Calculated properties

B3PW91 gives GaKSi (space group P63/mmc) a calculated band gap of 1.2 eV.
HSE06 hybrid DFT predicts that BeSiP2 (space group Pna21) has a calculated band gap of 1.9 eV.